Compound & Symmetry & Theory & Result \\
\hline
Sc3In2Te6 & C2/m, monoclinic & r2SCAN+rVV10 & absorption of a small sphere in water (400 to 700 nm) 10 μm²/μm³; absorption of a small sphere in water (700 to 1350 nm) 2.3 μm²/μm³ \\
Ti5VNi4 & Pmma, orthorhombic & r2SCAN & mean Bader charge (Ti) 1.16 e; mean Bader charge (V) -0.51 e; mean Bader charge (Ni) -1.33 e \\